DFT results

AlGaNi₂Co₂Fe₂ (space group P-4m2) was studied in r²SCAN, where its modulus of rigidity equals 85.9 GPa, its Young's modulus equals 223 GPa, its Poisson's coefficient ν equals 0.30, its density ρ equals 7.85 g cm⁻³, its inverse volume compressibility equals 181 GPa and its universal anisotropy index A^U equals 2.3. Hf₄GeAs₃ (space group P-3m1) was studied in r²SCAN, where its modulus of rigidity equals 78.6 GPa, its Young's modulus equals 197 GPa, its Poisson's coefficient ν equals 0.25, its density ρ equals 10.6 g cm⁻³, its inverse volume compressibility equals 131 GPa and its universal anisotropy index A^U equals 0.66. Within r²SCAN, Sr2BiCu3O6 (space group P4/mmm) is found to have a modulus of rigidity of 43.7 GPa, a Young's modulus of 117 GPa, a Poisson's coefficient ν of 0.33, a density ρ of 6.55 g cm⁻³, an inverse volume compressibility of 115 GPa and a universal anisotropy index A^U of 1.9. GaY₅Si₂ (space group I4/mcm) was studied in r²SCAN, where its modulus of rigidity equals 41.9 GPa, its Young's modulus equals 103 GPa, its Poisson's coefficient ν equals 0.23, its density ρ equals 4.75 g cm⁻³, its inverse volume compressibility equals 63.7 GPa and its universal anisotropy index A^U equals 0.41. Within r²SCAN, Al₂Fe₆C (space group P4/mmm) is found to have a modulus of rigidity of 77.4 GPa, a Young's modulus of 200 GPa, a Poisson's coefficient ν of 0.29, a density ρ of 6.41 g cm⁻³, an inverse volume compressibility of 158 GPa and a universal anisotropy index A^U of 1.2. BiCuBa (space group P6₃/mmc) was studied in r2SCAN+rVV10, where its modulus of rigidity equals 30.0 GPa, its Young's modulus equals 73.7 GPa, its Poisson's coefficient ν equals 0.23, its density ρ equals 7.50 g cm⁻³, its inverse volume compressibility equals 44.2 GPa and its universal anisotropy index A^U equals 0.15. Within r²SCAN, Sr2AuScO6 (space group Fm-3m) is found to have a modulus of rigidity of 89.9 GPa, a Young's modulus of 227 GPa, a Poisson's coefficient ν of 0.26, a density ρ of 6.59 g cm⁻³, an inverse volume compressibility of 158 GPa and a universal anisotropy index A^U of 0.23. Within r²SCAN, Al₈Ag₃Ca₃ (space group Immm) is found to have a modulus of rigidity of 46.6 GPa, a Young's modulus of 114 GPa, a Poisson's coefficient ν of 0.22, a density ρ of 3.88 g cm⁻³, an inverse volume compressibility of 68.1 GPa and a universal anisotropy index A^U of 0.21. La3Y2In (space group P-1) was studied in r²SCAN, where its modulus of rigidity equals 17.9 GPa, its Young's modulus equals 46.2 GPa, its Poisson's coefficient ν equals 0.29, its density ρ equals 6.02 g cm⁻³, its inverse volume compressibility equals 36.1 GPa and its universal anisotropy index A^U equals 0.43. Au₃Gd₃Sb₄ (space group I-43d) was studied in r2SCAN+rVV10, where its modulus of rigidity equals 45.2 GPa, its Young's modulus equals 116 GPa, its Poisson's coefficient ν equals 0.28, its density ρ equals 10.6 g cm⁻³, its inverse volume compressibility equals 89.0 GPa and its universal anisotropy index A^U equals 0.02. Within r²SCAN, InAu₂Mg (space group Fm-3m) is found to have a modulus of rigidity of 17.7 GPa, a Young's modulus of 50.1 GPa, a Poisson's coefficient ν of 0.42, a density ρ of 11.9 g cm⁻³, an inverse volume compressibility of 98.3 GPa and a universal anisotropy index A^U of 8.9. orthorhombic cesium aluminum hydride was studied in r²SCAN, where its modulus of rigidity equals 4.6 GPa, its Young's modulus equals 12.0 GPa, its Poisson's coefficient ν equals 0.30, its density ρ equals 2.30 g cm⁻³, its inverse volume compressibility equals 9.8 GPa and its universal anisotropy index A^U equals 1.6. AlNi₅As₂ (space group Immm) was studied in r²SCAN, where its modulus of rigidity equals 69.2 GPa, its Young's modulus equals 183 GPa, its Poisson's coefficient ν equals 0.32, its density ρ equals 7.76 g cm⁻³, its inverse volume compressibility equals 170 GPa and its universal anisotropy index A^U equals 0.27. Within r²SCAN, potassium dinitramide (space group P2₁/c) is found to have a modulus of rigidity of 8.7 GPa, a Young's modulus of 22.6 GPa, a Poisson's coefficient ν of 0.30, a density ρ of 2.24 g cm⁻³, an inverse volume compressibility of 18.2 GPa and a universal anisotropy index A^U of 1.2. When KN3O4 (P21/c) is measured, the density is 2.201 g/cm³. Within r2SCAN+U, Mn₂P₄O₁₃ (space group P2₁/c) is found to have a modulus of rigidity of 41.5 GPa, a Young's modulus of 98.4 GPa, a Poisson's coefficient ν of 0.19, a density ρ of 3.13 g cm⁻³, an inverse volume compressibility of 49.7 GPa and a universal anisotropy index A^U of 0.66. Within r²SCAN, Al₆NbHf (space group P4/mmm) is found to have a modulus of rigidity of 106 GPa, a Young's modulus of 249 GPa, a Poisson's coefficient ν of 0.17, a density ρ of 5.49 g cm⁻³, an inverse volume compressibility of 125 GPa and a universal anisotropy index A^U of 0.29. Within r²SCAN, La3Ru4P4 (space group Immm) is found to have a modulus of rigidity of 57.2 GPa, a Young's modulus of 151 GPa, a Poisson's coefficient ν of 0.32, a density ρ of 7.67 g cm⁻³, an inverse volume compressibility of 138 GPa and a universal anisotropy index A^U of 0.23. Within r²SCAN, TlCu4Se3 (space group P4/mmm) is found to have a modulus of rigidity of 17.3 GPa, a Young's modulus of 46.7 GPa, a Poisson's coefficient ν of 0.35, a density ρ of 7.44 g cm⁻³, an inverse volume compressibility of 50.9 GPa and a universal anisotropy index A^U of 0.34. Ni₃Fe (space group C2/m) was studied in r²SCAN, where its modulus of rigidity equals 89.7 GPa, its Young's modulus equals 235 GPa, its Poisson's coefficient ν equals 0.31, its density ρ equals 8.86 g cm⁻³, its inverse volume compressibility equals 204 GPa and its universal anisotropy index A^U equals 1.3. Within r²SCAN, SnNi₄Ca₂As₃ (space group P-4m2) is found to have a modulus of rigidity of 39.4 GPa, a Young's modulus of 105 GPa, a Poisson's coefficient ν of 0.33, a density ρ of 6.46 g cm⁻³, an inverse volume compressibility of 104 GPa and a universal anisotropy index A^U of 0.12. MgBi₂Se₄ (space group Fd-3m) was studied in r2SCAN+rVV10, where its modulus of rigidity equals 15.3 GPa, its Young's modulus equals 41.9 GPa, its Poisson's coefficient ν equals 0.37, its density ρ equals 6.14 g cm⁻³, its inverse volume compressibility equals 53.9 GPa and its universal anisotropy index A^U equals 0.52. Within r2SCAN+U+rVV10, NiS2O6F2 (space group P-3) is found to have a modulus of rigidity of 21.7 GPa, a Young's modulus of 50.8 GPa, a Poisson's coefficient ν of 0.17, a density ρ of 3.08 g cm⁻³, an inverse volume compressibility of 24.7 GPa and a universal anisotropy index A^U of 1.3. Within r²SCAN, ZnAg₇F₁₂ (space group R-3) is found to have a modulus of rigidity of 7.5 GPa, a Young's modulus of 20.2 GPa, a Poisson's coefficient ν of 0.35, a density ρ of 4.28 g cm⁻³, an inverse volume compressibility of 22.1 GPa and a universal anisotropy index A^U of 0.75. dinickel germanide (space group P4/nmm) was studied in r²SCAN, where its modulus of rigidity equals 21.6 GPa, its Young's modulus equals 62.2 GPa, its Poisson's coefficient ν equals 0.44, its density ρ equals 8.69 g cm⁻³, its inverse volume compressibility equals 179 GPa and its universal anisotropy index A^U equals 50.